Calculated properties

ordered In0.25Ga0.5Al0.25 (R-3m)
functional: HSE06
atomic volume: 20.2 Å^3/atom

Sr3PbSe4 (P4/mmm), -0.5% biaxial strain parallel to (001)
functional: r²SCAN+rVV10
atomic volume: 29.8 Å^3/atom

Ta2PtPd (Cmmm), +1.5% biaxial strain parallel to (001)
functional: HSEsol
remark: without LO-TO splitting
highest Γ-point phonon frequency: 198 cm^-1

wurtzite CdS (P63mc), -1.5% uniaxial strain along [1-100]
functional: HISS+SOC
lowest zone-centre optic mode frequency (negative when imaginary): 46.38 cm^-1

ZrNb2ReS8 (P3m1)
functional: r²SCAN+SOC
maximum on-site orbital magnetic moment (absolute value): 0.095 Bohr magnetons

CaAl2Si2 (P6_3/mmc)
functional: HISS
near-Fermi-level density of states (DOS, window half-width ≈ 0.2 eV): 0.100 states/eV per atom

TlBr2I (P6_3/mmc)
functional: HSE06
enthalpy of formation: -0.59 eV/atom

Ti4RhCu3 (P4mm)
functional: MACE-MPA-0 (machine-learned potential)
enthalpy of formation: -0.26 eV/atom